A Se-on-S substitution in palladium(II) sulfide (space group No. 131) (6.25% Se doping) was studied in DFT-r2SCAN, where its lattice constant a equals 3.509 Å, its lattice constant c equals 6.186 Å, its mean distance from the doped site to its 4 nearest neighbours equals 2.411 Å and its change in volume per atom equals 0.975 %.
Within HSE12, SnGe4Se2Te3 (11-20) (space group No. 160) (8.3 Å thick layer) is found to have an ionization energy of 4.99 eV.
A Sn-on-P substitution in ZrP2S6 (space group No. 84) (substituted fraction x = 1/8) was studied in DFT-HSE06 (remark: doubtful: it includes the strain energy of another functional's geometry), where its substitution energy equals 2.29 eV.
A neutral Zn monovacancy in HfTiZn2 (space group No. 225) (relative to the pure elements, supercell of 32 atoms) was studied in MACE-MPA-0 (machine-learned potential), where its formation energy equals 1.68 eV.
Within optB88-vdW, a free-standing 2D crystal of Hf3Zr2SSe9 (space group No. 8) (1 layer thick) is found to have an ionization energy of 5.94 eV.
Within DFT-HSE06, YSc5S6 (010) (space group No. 12) (16.5 Å thick layer) (remark: doubtful: it includes the strain energy of another functional's geometry) is found to have a surface energy of 0.98 J/m².
The neutral H interstitial in Y5SbBi4 (space group No. 71) (30-atom host supercell) was studied in HSE12, where its density of states within about 0.4 eV of the Fermi level equals 0.142 states/eV per atom.
Within DFT-PBEsol, a thin film exposing the (100) face of CsCdAs (film thickness ~9 Å, plane indexed on the ordered lattice, Bi replacing the outermost As atoms) is found to have an electron affinity of 2.72 eV.